Q: What does HSE06 give for the Cu₇GaAl₄(001) surface [P1̄, No. 2] (film thickness 19.0 Å)?
A: The workfunction is 4.65 eV.

Task: estimate the PBEsol result for the RuCoNi(100) surface [C2/m, No. 12] (film thickness 10.5 Å).
Answer: average DOS within approximately ±0.2 eV of the Fermi level 1.406 states/eV per atom, degree of spin polarisation around EF -3.90 % and max. atomic spin moment ms 1.226 μ_B

Task: estimate the PBEsol result for BaCaPt₃Cu [R3m, No. 160].
Answer: V/N 18.9 Å^3/atom

Q: What does r2SCAN give for the KCuFCl₂(100) surface [I4/mcm, No. 140] (film thickness 3.5 Å)?
A: The workfunction is 6.16 eV.

Task: estimate the PBEsol result for FeGaGe [Fddd].
Answer: a 4.729 Å, unit cell dimension b 8.543 Å and lattice constant c 16.37 Å

Task: estimate the PBEsol result for a Se(Cu) center in stannite-type Cu₂HgSnS₄ (1 out of 8).
Answer: computed ε(lowest unoccupied) − ε(highest occupied) 0.000 eV

Q: What does PBEsol give for a Zn(Ga) center in Na₃GaI₄ [I4/mmm, No. 139] (1 out of 4) (remark: doubtful)?
A: The cell spin magnetic moment is 0.111 μ_B and the max. atomic spin moment ms is 0.049 μ_B.

Task: estimate the PET-OMat-S (machine-learned potential) result for a neutral V(Ba) center (next to 13 Ba and 1 Mg) in Ba₈Mg [I4/mmm, No. 139] (supercell size: 27 atoms, chemical potential limit: Mg-rich).
Answer: defect formation energy 0.61 eV